Computed values

Q: What does PBEsol + Boltzmann transport with a constant mean free path give for BaPd$_{2}$P$_{4}$ (space group I4/mmm) (r2SCAN structure) (remark: the same calculation in r2SCAN missed its lab check)?
A: The normal Hall coefficient at 295 K (low field along a, negative for n-type conduction) is 7.69 ×10⁻¹⁰ m³/C, the ordinary Hall coefficient R$_{0}$ in the low-field limit (T = 295 K, H ∥ c, negative for electrons) is 14.3 ×10⁻¹⁰ m³/C and the direction-averaged ordinary low-field Hall coefficient R$_{H}$ at 295 K (negative for electrons) is 9.90 ×10⁻¹⁰ m³/C.